Simulation summary

Q: What does DFT-LDA give for Cs2RbFeF6 (110) (Fm-3m) (9.7 Å thick layer)?
A: The largest on-site spin moment is 4.280 μ_B.

Task: estimate the r2SCAN meta-GGA result for a neutral O vacancy (next to 1 Ru and 1 Ti) in Ba2TiRuO6 (P4/mmm) (supercell of 40 atoms).
Answer: mean outward relaxation of the nearest neighbours around the defect 0.028 Å and largest host-atom relaxation distance 0.210 Å

Q: What does vdW-DF-C09 give for a (10-10) slab of YAgSn (t ≈ 8 Å, outermost Ag atoms replaced with Zn)?
A: The theoretical E_gap is 0.00 eV.

Task: estimate the SevenNet-0 (machine-learned potential) result for Hf3ZrCr2Mn6 (R3m).
Answer: average volume per atom 14.4 A^3/atom

Task: estimate the DFT (PBEsol) result for a (101) film of NbPd (about 9 Å thick ({111} on the underlying cubic axes), with Cd for the outermost Nb).
Answer: DOS within ~0.2 eV of E_F 0.755 states/eV per atom

Task: estimate the r2SCAN meta-GGA result for the (101) surface of Ti5PdSb2 (I4/mcm) (11.5 Å film).
Answer: average nearest-neighbor distance 2.689 Å, z_max − z_min of the slab's atomic positions 10.14 Å and shortest interatomic contact 2.508 Å

Q: What does DFT-LDA give for Fe6AlSi5 (Immm) (remark: doubtful: it includes the strain energy of another functional's geometry)?
A: The E_form is -0.67 eV atom⁻¹.

Q: What does r2SCAN meta-GGA give for Zn substituting for Pd (site 1 of 4) in TaPd9Sb2 (P4/mmm) (5.56% Zn)?
A: The a-axis lattice constant is 3.982 Å, the cell length c is 12.21 Å, the mean dopant-site bond length (CN = 12) is 2.723 Å and the relative change in volume per atom is 0.881 %.

Q: What does rMS-RPBEl give for a P dopant on an O site (2-fold site) in GdSeO3Cl (Pnma) (1 in every 12 substituted) (remark: doubtful: it includes the strain energy of another functional's geometry)?
A: The substitutional energy is 4.47 eV.

Q: What does SevenNet-l3i5 (machine-learned potential) give for V8N (100) (P4_2/mnm) (8.6 Å thick layer)?
A: The surface energy is 2.54 J/m².

Q: What does HSE06 hybrid DFT give for a Ru dopant on an Al site in chalcopyrite CuAlSe2 (1 in every 10 substituted)?
A: The M_tot per cell is 1 μ_B and the largest on-site spin moment is 0.717 μ_B.

Task: estimate the r2SCAN meta-GGA result for Al substituting for Ge (8-fold site) in PdNi5PtGe4 (P3m1) (1 in 12).
Answer: a-axis lattice constant 3.928 Å, cell length c 11.12 Å, mean dopant-site bond length (CN = 8) 2.550 Å and relative change in volume per atom -0.210 %